Calculated properties

- Fm-3m Pt(100) on P21/c CaTiSiO5(100): r²SCAN+rVV10 shortest distance across the interface 2.07 angstrom, dipole-induced potential shift at the interface 1.19 eV